the reaction Ru(dmbd)(CO)3* → Ru(dmbd)(CO)2* + CO* on Al-terminated RuAl(100) precovered with 6.2 CH3 per nm², 1.61 nm² cell, dmbd: 2,3-dimethylbutadiene | RPBE//rev-vdW-DF2 (remark: the barrier may be too high, as the path starts above the reactants' lowest state; a lower path may have been missed; DFT didn't follow the whole path; the reactant is unbound in this method, so this means little) | reaction barrier measured from the adsorbed reactant 2.87 eV
decomposition CHCHCCHCCHCH* → CHCHCCHC* + C<sub>2</sub>H<sub>2</sub>* on CuAl(001) in its η2 phase (Al/Cu-terminated, axes b < c < a) | r2SCAN+rVV10//rev-vdW-DF2 (remark: the same calculation in rev-vdW-DF2 missed its lab check) | reaction barrier measured from the adsorbed reactant 2.05 eV
reaction Ir(C2H4)2(acac)* → Ir(C2H4)(acac)* + C2H4* on Ir(211) precovered with 7.7 O per nm², 1.82 nm² cell, acac: acetylacetonate | RPBE//rev-vdW-DF2 (remark: DFT didn't follow the whole path; the reactant is unbound in this method, so this means little) | reaction barrier measured from the adsorbed reactant 1.13 eV
the reaction Rh(CH2CHCHCH2)(Cp)* → Rh(CH2CHCHCH)(Cp)* + H* on Rh(111) precovered with 7.6 CO per nm², 1.57 nm² cell | r2SCAN+rVV10//rev-vdW-DF2 (remark: the same calculation in rev-vdW-DF2 missed its lab check on clean surfaces' barriers; an adsorbate's ring lies on the surface, and has nearly left its metal; only an estimate, as no saddle converged; the slab's lower magnetic state isn't used) | reaction barrier measured from the adsorbed reactant 1.02 eV
CH<sub>3</sub>OH* decomposition to CH<sub>2</sub>OH* and H* on the (0001) face of ruthenium carrying 2.5 acetylacetonate groups per square nanometer, 1.59 nm² cell, acac: acetylacetonate | RPBE//rev-vdW-DF2 (remark: the barrier may be too high, as the path starts above the reactants' lowest state; the reactant is unbound in this method, so this means little) | reaction barrier measured from the adsorbed reactant 0.15 eV
decomposition of the PF adsorbate to F and P adatoms on silicon-terminated Mo<sub>5</sub>Si<sub>3</sub>(110) | r2SCAN+rVV10//rev-vdW-DF2 (remark: the same calculation in rev-vdW-DF2 missed its lab check) | reaction barrier measured from the adsorbed reactant 0.23 eV
reaction Al(acac)Cl2* → Al(acac)Cl* + Cl* on Al-terminated NiAl(100), acac: acetylacetonate | RPBE//rev-vdW-DF2 (remark: an adsorbate has partly split) | reaction barrier measured from the adsorbed reactant 0.06 eV
the reaction SiFCH3* → SiCH3* + F* on Ni/Si-terminated NiSi(010) (axes b < a < c) | optB88-vdW//rev-vdW-DF2 (remark: the same calculation in rev-vdW-DF2 missed its lab check) | reaction barrier measured from the adsorbed reactant 0.26 eV